Calculated properties

Compound, Symmetry, Case, Theory, Effective mass of electrons [m₀]
rhombohedral YSc2InN4, #160, (0001) in-plane biaxial strain of -1.2%, DFT (PBEsol), 0.39